DFT results

| Crystal | Symmetry | Case | Theory | Work of adhesion to TiN(001) by r2SCAN [J/m²] | Wetting ratio with TiN(001) by r2SCAN |
|---|---|---|---|---|---|
| holmium tin nitride Ho$_{3}$SnN | Pm$\bar{3}$m | partner: TiN(001) | r2SCAN | 1.88 | 0.94 |